DFT results

When the reaction Sn-O + NH3 → Sn-NH2 + H-O of one molecule with one Sn-O bond in amorphous ZnSnO3 (lowest found in a search over such bonds) is calculated with rev-vdW-DF2 on r²SCAN+rVV10 geometries (remark: barely checked against measurements; a learned potential made the glass; probably about 0.2 eV too low, to judge by coupled cluster on molecules; the search is unsure in glasses with a metal; the attacked bond doesn't fully break; includes a lasting rearrangement of the glass; a higher saddle may lie on the way), the E_TS (vs. free gas + empty glass) is 1.24 eV.
When an O vacancy near the interface of m-HfO2(001) on a-SiO2 (interface 2, 0.8 Å deep in monoclinic HfO2, 2 bonds to Hf) is calculated with HISS (remark: one site in one model; a lower state of another sort isn't counted; the same calculation in HSE06 missed its lab check), the effective correlation energy U_eff at charge state +1 is 0.63 eV.
We ran RPBE ΔSCF on r²SCAN+rVV10 geometries on a Mg atom (bonded to 5 C, and to 2 Ni and Al of the surface) of adsorbed MgCp2 (with a ligand detached from its metal) on bare NiAl(110) (coverage 1.08 per nm²) (remark: its lab check passed, but had no case like this; partly dissociated, with a bond stretched by over 18%; its calibration, in a metal, may not carry over) and found that its binding energy of the Mg 2p3/2 photoemission line (zero at the Fermi level, calibrated using one measured line) is 50.37 eV.
We ran r²SCAN ΔSCF on a Zn atom (neighbours O at 1.91, 1.94, 1.98 and 2.14 Å; nearest metal Ga at 2.76 Å; 2.2 Å from the defect) at interstitial H (charge +1; as a hydroxyl; nearest metals Zn at 2.2 Å, Zn at 2.5 Å, Ga at 2.7 Å, Zn at 2.7 Å and Ga at 2.8 Å) in amorphous Ga-Zn oxide (Ga:Zn = 1:1) (remark: not checked against measurements; a learned potential made the glass; includes a lasting rearrangement of the glass; without the cell's charged background, about 0.2 eV higher per unit of positive charge) and found that its E_B(Zn 2p) − ⟨E_B(Zn 2p, defect-free film)⟩ is 0.25 eV.
We ran r²SCAN-D4/SMD//B3LYP-D4 on OH⁻-induced Ge–O bond breaking in the oxidized-SiGe model compound Ge(OH)3-OSiH3 in water (1 M etchant, 6 more waters treated explicitly, associative channel, distinct from the lowest-lying path found) (remark: this method missed its lab check) and found that its Δ‡G at 25 °C (greatest increase from the reactants or any preceding local minimum) is 29.8 kJ mol⁻¹.
When a Si dangling bond (backed by two Si and one Ge, a centre of the Pb family) near the interface of SiO2 on fully strained Si0.5Ge0.5(001) (a_∥ = a_Si) (0.9 Å into the Si0.5Ge0.5 from interface 1, total charge 0, reaction: Si• + HCl → Si-Cl + H) is calculated with HISS (remark: one path at one site in one model; the released atom ends up bonded, not free; not checked against measurements), the initial-state energy relative to the isolated neutral dangling bond and gas-phase HCl is 0.51 eV.
We ran transition-state theory on r²SCAN+rVV10 on the reaction Nb-O + H2S → Nb-SH + H-O of one molecule with one Nb-O bond in amorphous Nb2O5 (at one 2.01 Å bond picked as typical, with the attacked Nb bonded to 5 O, and the leaving O to 2 Nb at an angle of 141° to the bond) (remark: not checked against measurements; a learned potential made the glass; other bonds change too; the search is unsure in glasses with a metal; includes the molecule's move from another atom, where it may react more easily; the attacked bond doesn't fully break; no tunnelling or back reaction) and found that its log₁₀ k (k in s⁻¹, from the reactant complex, 400 °C) is 5.6 and its log₁₀ k (k in s⁻¹, from the reactant complex, 900 °C) is 8.7.
We ran BEEF-vdW on rescaled rev-vdW-DF2 geometries on inward O diffusion at the tetragonal MoSi2(110) surface with Mo/Si termination (initial state: most stable surface site, final state: most stable subsurface site down to 2.15 Å, moving atom: the most weakly adsorbed of 5 O per cell (9.3 nm⁻²), others remain adsorbed) (remark: not checked against measurements; a whole plane shifted sideways, so it may depend on the slab's size; the highest saddle may be that of a move along the surface; the saddle leads to a state with a displaced host atom; the saddle leads to a state with another adatom moved) and found that its ZPE-uncorrected overall barrier is 0.88 eV.
We ran hybrid DFT (HSE06) on Zr on Zn's site in MgZn3Se4 in P-43m (an ordered alloy) and found that its free-to-bound emission linewidth at room temperature (hole capture in charge state +1) is 0.34 eV.
We ran hybrid DFT (HSE06) on a Ti dopant on a Hf site in o-HfO2 in Pca21 (charge -1, spin 1/2, about C1 symmetry, nucleus: O with 1 Ti at 2.12 Å and 3 Hf at 2.12 to 2.22 Å, 2.12 Å from the atom with the most spin) (remark: the electron may be partly the host's own) and found that its ¹⁷O HFC principal value A_ii (lowest in magnitude) is -0.37 MHz, its ¹⁷O HFC principal value A_ii (second largest in magnitude) is 3.80 MHz, its ¹⁷O HFC principal value A_ii (greatest in magnitude) is 4.12 MHz and its core contribution to the ¹⁷O Fermi contact term is 0.03 MHz.
We ran DFT (r2SCAN) on an In atom (bonded to 5 O; 3.43 Å from the defect) at an O vacancy holding two H (charge 0; as two H on metals; the missing O was bonded to 2 Ga and 1 Zn; nearest metals Ga at 1.6 Å, Ga at 2.1 Å, Zn at 2.1 Å, Ga at 3.2 Å and In at 3.5 Å) in amorphous In-Ga-Zn-O (In:Ga:Zn = 10:1:1) (remark: such values missed their lab check, which had only other elements; a learned potential made the glass; includes a lasting rearrangement of the glass) and found that its ¹¹⁵In nuclear quadrupole coupling constant (C_Q) is 315 MHz and its quadrupolar asymmetry is 0.23.
We ran DFT-PBEsol on NaCl-type GaN with 4.17% Mg and 2.08% Ta substitution on the cation sublattice (fully relaxed, single Ga45Mg2TaN48 SQS) (remark: not checked against measurements) and found that its unit-cell dimension a is 4.232 Å.
When [Au(C2HO4)(H2O)3]²⁺ in aqueous solution (square planar, singlet, ligand bound by 1 carboxyl O, protonated at carboxyl O; ligand, in any protonation state: oxalate) is calculated with B3LYP-D4/C-PCM with 12 explicit outer waters (remark: a species may have a lower form), the mean coordination bond length ⟨Au–O(carboxyl)⟩ is 2.003 Å, the mean Au–O(aqua) distance is 2.003 Å, the hydrogen-bond number N_HB (donor: solute, acceptor: outer waters) is 7 and the number of HOH···solute hydrogen bonds from the outer waters is 1.
We ran LAK on r²SCAN geometries on an O atom (bonded to 2 In, 1 Ga and 1 Zn; 3.68 Å from the defect) at interstitial H (charge +1; as a hydroxyl; nearest metals Zn at 2.4 Å, In at 2.5 Å, Zn at 2.5 Å, Ga at 2.6 Å and Zn at 2.7 Å) in amorphous In-Ga-Zn oxide (In:Ga:Zn = 3:2:1) (remark: such values missed their lab check; a learned potential made the glass; the sign means little, as η is near 1) and found that its nuclear quadrupole coupling constant C_Q of ¹⁷O is -1.93 MHz.
We ran optB86b-vdW on a bilayer of GaSe-type Ga2SeTe (Te-Ga-Ga-Se from the bottom) on GaSe-type Ga2SeTe (Se-Ga-Ga-Te from the bottom) in AbbA AccA stacking (stacking order: bottom → top, anions: uppercase) (remark: not checked against measurements; sensitive to the choice of valence shells) and found that its E − E(AbbA BaaB) is 84.00 meV per unit cell and its interlayer spacing d (between the facing atomic planes) is 4.172 Å.
When a Ge dopant on a Si site neighboring a P dopant on a Si site in beta-Si3N4 (total magnetic moment 0 μB for q = -1 and 1 μB for q = -2, metastable configuration at q = -2) is calculated with DFT (r2SCAN) (remark: it has rearranged away from the named sites; one charge is never the lowest (negative U); from an extrapolated curve; such values missed their lab check), the Franck–Condon shift d_FC in charge state -2, from the geometry of charge state -1 is 1.13 eV and the Huang–Rhys factor for lattice relaxation after the charge-state change -1 → -2, evaluated in charge state -2 is 27.
When an O atom (neighbours Ga at 1.88 Å (which has 4 O), In at 2.12 Å (5 O), In at 2.24 Å (6 O), In at 2.65 Å (6 O)) in amorphous In-Ga-Zn oxide (In:Ga:Zn = 2:1:1) (defect-free, quenched sample 6, 1 eV broadening, energy scale calibrated to ZnO's measured peak) is calculated with r²SCAN with half a core hole (remark: such values missed their lab check; a learned potential made the glass), the O K-edge XANES onset energy at σ = 0.25 Mb is 531.48 eV, the center of mass of the O K-edge XAS spectrum between 528 and 548 eV is 538.55 eV, the energy position of peak 1 of 4 in the O K-edge X-ray absorption near-edge structure is 534.7 eV, the absorption peak position E_peak at the O K edge (peak 2 of 4) is 538.2 eV, the O K-edge XANES peak position (peak 3 of 4) is 542.9 eV and the energy of the 4th of 4 peaks in the oxygen K-edge X-ray absorption spectrum is 546.4 eV.
When a Ga atom (bonded to 5 O; to 6 O without the defect; 3.64 Å from the defect) at an O vacancy holding one H (charge -1; as H on metal; the missing O was bonded to 1 Ga and 3 Zn; nearest metals Zn at 1.6 Å, Zn at 1.8 Å, Ga at 1.9 Å, Zn at 2.0 Å and In at 3.4 Å) in amorphous-phase InGaZnO4 is calculated with DFT (r2SCAN) (remark: not checked against measurements; a learned potential made the glass; metals trap two of the electrons, and in HSE06 such forms are almost never as stable as charge +1; without the cell's charged background, about 0.2 eV higher per unit of positive charge; with the core hole its sign may differ), the Ga 1s binding energy shift in the initial-state approximation, relative to the Ga mean in the pristine film is 0.08 eV and the initial-state gallium 1s core-electron binding energy minus that of the same atom without the defect is 0.06 eV.
When the S_Si defect 0.4 Å beneath the Sc-terminated (010) surface of ScSi (c shortest, b longest axis, S relaxes away from the substitutional position) is calculated with BEEF-vdW on rescaled rev-vdW-DF2 geometries (remark: the same calculation in rev-vdW-DF2 missed its lab check on pure metals), the formation energy of substitutional S on the Si site relative to H2S(g) − H2(g) and Si(s) is -1.73 eV.
When dissociation of adsorbed CH2CH into adsorbed CH2 and CH on the (101) surface of θ-CuAl2, Al/Cu-terminated is calculated with rev-vdW-DF2 (remark: this method missed its lab check; the barrier may be too low, as DFT didn't follow the whole path), the forward activation barrier from the adsorbed reactant is 1.37 eV.
We ran DFT-PBEsol on polar orthorhombic (Pca21) ZrO2 with Ti on 12.5% of the cation sites ((001) film at 0% biaxial strain, one quasi-random Zr28Ti4O64 cell, lowest unconstrained path found for polarization reversal in 32 formula units) (remark: not checked against measurements) and found that its switching barrier E_b is 19.4 meV per formula unit.
We ran r²SCAN+rVV10 on rescaled r²SCAN geometries on one N atom captured by the Si monovacancy in Ti5Si3 in P63/mcm (N at a site neighboring 4 Ti) (remark: not checked against measurements; a site further from the vacancy may bind it more) and found that its interstitial N–vacancy binding energy without zero-point correction (positive = attractive) is -0.92 eV and its trapping energy of interstitial nitrogen at the vacancy (positive if trapping is favourable, including r2SCAN zero-point energy) is -0.89 eV.
We ran hybrid DFT (HSE06) on antisite Si on the C sublattice neighboring a C monovacancy in 4H-SiC (hexagonal and quasi-cubic C sites, net spin 1 μB at charge +1 and 0 μB at charge 0, metastable configuration at charge +1) (remark: such values missed their lab check) and found that its Franck–Condon shift d_FC in charge state +1, from the geometry of charge state 0 is 0.55 eV, its Huang–Rhys factor for lattice relaxation after the charge-state change 0 → +1, evaluated in charge state +1 is 14, its effective phonon energy at charge +1, +1/0 configuration coordinate is 34 meV, its Franck–Condon shift d_FC in charge state 0, from the geometry of charge state +1 is 0.58 eV, its Huang–Rhys factor for lattice relaxation after the charge-state change +1 → 0, evaluated in charge state 0 is 14 and its effective phonon energy at charge 0, +1/0 configuration coordinate is 38 meV.
We ran r²SCAN+rVV10//rev-vdW-DF2 on CH3C(O)2CHC(CH3)O* → acac* + O* on the Ir(100) surface (acac: acetylacetonate) (remark: the same calculation in rev-vdW-DF2 missed its lab check) and found that its forward activation barrier from the adsorbed reactant is 0.17 eV.
We ran TASK on r²SCAN geometries on P-site-doped InP (F-43m) with 3.1×10²⁰ As atoms per cm³ (1.56% of that sublattice) (neutral dopants in a periodic supercell, lattice constants fixed at the undoped r2SCAN+rVV10 values, without SOC) (remark: not checked against measurements) and found that its doping-induced valence band edge shift (aligned at the host cores) is 0.010 eV, its band-unfolding weight of the VBM state is 100 %, its As contribution to the valence band maximum is 1.7 %, its CBM shift upon doping, with host-core alignment is -0.001 eV, its fraction of spectral weight preserved at the conduction band edge is 100 % and its proportion of the CBM wavefunction residing on As is 0.7 %.
We ran r²SCAN+rVV10 on one Se atom on free-standing graphene with a six-atom hole (one ring) whose 6 rim atoms each carry one H (where it lands) (remark: within the noise) and found that its harmonic frequency of the adsorbate's 3rd highest mode (substrate held fixed) is 94 cm^-1.
When Sc in solid solution in HfB2 in P6/mmm (element-rich limits at μ_i = μ_i(pure element) or where a vacancy formation energy reaches zero, other compounds neglected) is calculated with optB86b-vdW on r²SCAN geometries (remark: the same calculation in r2SCAN missed its lab check; may not be converged with the cell's size; this route is in doubt), the Hf-rich equilibrium activation enthalpy of diffusion via V_Hf, with its most stable site as the zero of energy is 11.29 eV and the equilibrium activation energy Q for diffusion via Hf vacancies in the B-rich limit, measured from its lowest-energy site is 8.17 eV.
When an O atom (bonded to 4 In; 3.02 Å from the defect) at interstitial H (charge -1; as H on metal; nearest metals Zn at 1.6 Å, Zn at 1.7 Å, In at 2.9 Å, In at 3.3 Å and Zn at 3.6 Å) in amorphous oxide of In and Zn in the atomic ratio 2:1 is calculated with HSE06 on r²SCAN geometries (remark: such values missed their lab check; a learned potential made the glass; usually not the lowest form at this charge; includes a lasting rearrangement of the glass), the nuclear quadrupole coupling constant C_Q of ¹⁷O is -2.86 MHz.
We ran DFT (r2SCAN) on an In atom (with a share of the trapped electrons; neighbours O at 2.16, 2.18, 2.21, 2.32 and 2.43 Å; nearest metal In at 2.83 Å; 2.75 Å from the defect) at interstitial H (charge -1; as a hydroxyl; nearest metals In at 2.5 Å, In at 2.6 Å, In at 2.8 Å, In at 2.8 Å and In at 3.0 Å) in amorphous-phase In2O3 (remark: not checked against measurements; a learned potential made the glass; it may ionize in a larger cell; metals trap two of the electrons, and in HSE06 such forms are almost never as stable as charge +1; includes a lasting rearrangement of the glass; without the cell's charged background, about 0.2 eV higher per unit of positive charge; with the core hole its sign may differ) and found that its In 1s binding energy shift in the initial-state approximation, relative to the In mean in the pristine film is 0.40 eV and its initial-state indium 1s core-electron binding energy minus that of the same atom without the defect is 0.24 eV.
We ran r²SCAN with half a core hole on an O atom (neighbours Ga at 1.87 Å (which has 4 O), In at 2.18 Å (5 O), In at 2.26 Å (3 O), In at 2.34 Å (6 O); 2.45 Å from the defect) at an O vacancy (charge 0; the missing O was bonded to 2 In and 1 Ga; nearest metals In at 1.4 Å, Ga at 1.8 Å, In at 2.9 Å, In at 3.3 Å and Zn at 3.5 Å) in amorphous In-Ga-Zn-O (In:Ga:Zn = 3:1:1) (remark: such values missed their lab check; a learned potential made the glass; includes a lasting rearrangement of the glass) and found that its O K-edge XAS onset shift vs. the same atom in the defect-free structure is 0.12 eV and its O K-edge XAS centroid shift vs. the same atom in the defect-free structure is -0.10 eV.
We ran TASK on In replacing Hf near the interface of an amorphous HfO2 layer on amorphous InGa3Zn2O8 (distance to interface 1 = 1.8 Å, in a-HfO2, O coordination number 6) (remark: one site in one model; involves a charge at which the stack's own anions bond to each other; the same calculation in HSE06 missed its lab check) and found that its effective correlation energy U_eff at charge state 0 is -0.98 eV.
When an O atom (bonded to 4 Zn; 3.18 Å from the defect) at an O vacancy holding two H (charge +2; as one H on metal and a hydroxyl; the missing O was bonded to 2 In and 2 Zn; nearest metals Zn at 1.9 Å, Zn at 1.9 Å, In at 2.6 Å, In at 2.9 Å and Zn at 3.3 Å) in amorphous oxide of In and Zn in the atomic ratio 1:5 is calculated with DFT (r2SCAN) (remark: such values missed their lab check; a learned potential made the glass), the nuclear quadrupole coupling constant C_Q of ¹⁷O is -1.76 MHz and the quadrupolar asymmetry is 0.64.